Calculated properties

Within ωB97M-V//ωB97X-D3(BJ), the reaction of Si(OCH3)4 with CH3SH to form Si(OCH3)3(SCH3) and CH3OH in the gas phase (remark: this method missed its lab check on activation energies) is found to have a H(TS) − H(separated reactants) at 298 K on the singlet (S = 0) surface of 127.9 kJ mol⁻¹.
Within r2SCAN-D4//ωB97X-D3(BJ), the gas-phase protolysis Ir(EtCp)(CO)2 + N2H4 → Ir(NH2NH)(CO)2 + EtCpH (EtCpH: 1-ethylcyclopentadiene) (remark: the same calculation in ωB97M-V missed its lab check on activation energies; the saddle lies below the separated products) is found to have a H(TS) − H(separated reactants) at 298 K on the singlet (S = 0) surface of 73.3 kJ mol⁻¹.
Within ωB97M-V//ωB97X-D3(BJ), the gas-phase reaction Ru(acac)2(CO)2 + C6H5OH → Ru(OC6H5)(acac)(CO)2 + Hacac (second reactant: a molecular model of a phenolic hydroxyl; surface modeled: an oxidised carbon mask, or a resist; Hacac: acetylacetone (enol), acac: acetylacetonate) (remark: not checked against measurements; the saddle lies below the separated products) is found to have a H(TS) − H(separated reactants) at 298 K on the singlet (S = 0) surface of 2.0 kJ mol⁻¹.
Within PBE0-D3(BJ)//ωB97X-D3(BJ), the gas-phase protolysis WF6 + PH3 → W(PH2)F5 + HF (remark: the same calculation in ωB97M-V missed its lab check on activation energies) is found to have a H(TS) − H(separated reactants) at 298 K on the singlet (S = 0) surface of 153.3 kJ mol⁻¹.
the reaction of Al(CH3)2I with HI to form Al(CH3)I2 and CH4 in the gas phase was studied in PBE0-D3(BJ)//ωB97X-D3(BJ) (remark: the same calculation in ωB97M-V missed its lab check on activation energies), where its H(TS) − H(separated reactants) at 298 K on the singlet (S = 0) surface equals -3.6 kJ mol⁻¹.
the gas-phase protolysis ZnH(C2H5) + H2 → ZnH2 + C2H6 was studied in PBE0-D3(BJ)//ωB97X-D3(BJ) (remark: the same calculation in ωB97M-V missed its lab check on activation energies), where its H(TS) − H(separated reactants) at 298 K on the singlet (S = 0) surface equals 149.3 kJ mol⁻¹.
Within PW6B95-D3(BJ)//ωB97X-D3(BJ), the homogeneous gas reaction in which ZrH2Cl2 and SiH4 swap ligands to yield ZrH3Cl and SiH3Cl (remark: not checked against measurements; the saddle lies below the separated products) is found to have a H(TS) − H(separated reactants) at 298 K on the singlet (S = 0) surface of 88.8 kJ mol⁻¹.
Within ωB97M-V//ωB97X-D3(BJ), the reaction of SiH2I2 with CH3SH to form SiHI2SCH3 and H2 in the gas phase (remark: this method missed its lab check on activation energies) is found to have a H(TS) − H(separated reactants) at 298 K on the singlet (S = 0) surface of 171.0 kJ mol⁻¹.
the gas-phase addition MoO2Cl2 + SiH3N(CH3)2 → MoO(N(CH3)2)(SiH3O)Cl2 was studied in ωB97M-V//ωB97X-D3(BJ) (remark: not checked against measurements), where its H(TS) − H(separated reactants) at 298 K on the singlet (S = 0) surface equals 12.0 kJ mol⁻¹.
Within r2SCAN-D4//ωB97X-D3(BJ), the abstraction ReF6(g) + CH3(g) → ReF5(g) + CH3F(g) (remark: the same calculation in ωB97M-V missed its lab check on activation energies; strong spin-orbit coupling is left out) is found to have an activation enthalpy at 298 K relative to the separated reactants on the triplet surface of -16.0 kJ mol⁻¹.
the gas-phase addition WOCl4 + HCOOH → W(HCOO)(OH)Cl4 was studied in CCSD(T)//ωB97X-D3(BJ) (remark: not checked against measurements; its basis overbinds saddles with such heavy atoms, so the barrier is probably too low), where its H(TS) − H(separated reactants) at 298 K on the singlet (S = 0) surface equals 61.2 kJ mol⁻¹.
Within r2SCAN-D4//ωB97X-D3(BJ), the gas-phase insertion RhH(CO)4 + SiCl2 → Rh(SiHCl2)(CO)4 (remark: the same calculation in ωB97M-V missed its lab check on activation energies) is found to have a H(TS) − H(separated reactants) at 298 K on the singlet (S = 0) surface of 36.7 kJ mol⁻¹.
Within PBE0-D3(BJ)//ωB97X-D3(BJ), the gas-phase abstraction W(CH3)6 + NH2 → W(CH2)(CH3)5 + NH3 (remark: the same calculation in ωB97M-V missed its lab check on activation energies) is found to have a ΔH‡(298 K) relative to separated reactants on the doublet surface of 1.3 kJ mol⁻¹.
Within PW6B95-D3(BJ)//ωB97X-D3(BJ), the gas-phase reaction Cu(Me-amd) + NH2 → Cu(CH3NC(CH2)NCH3) + NH3 (Me-amd: N,N'-dimethylacetamidinate) (remark: the same calculation in ωB97M-V missed its lab check on activation energies) is found to have a ΔH‡(298 K) relative to separated reactants on the doublet surface of -17.7 kJ mol⁻¹.
the gas-phase ligand exchange SiF4 + BBr3 → SiBrF3 + BBr2F was studied in PW6B95-D3(BJ)//ωB97X-D3(BJ) (remark: not checked against measurements), where its H(TS) − H(separated reactants) at 298 K on the singlet (S = 0) surface equals 109.6 kJ mol⁻¹.
Within r2SCAN-D4//ωB97X-D3(BJ), the vapor-phase conversion of VCl4 to V(CH3CH(CH3)O)Cl3 by protonolysis with CH3CH(CH3)OH (byproduct HCl) (remark: the same calculation in ωB97M-V missed its lab check on activation energies) is found to have a ΔH‡(298 K) relative to separated reactants on the doublet surface of -6.2 kJ mol⁻¹.